First-principles data

Formula  Symmetry  Method  Remark  Energy relative to the composition-weighted average of Au₂Cu and Au₂Zn in their C2/m forms [meV atom⁻¹]
Au₆ZnCu₂  P-1  WC  doubtful: it includes the strain energy of another functional's geometry  -7.893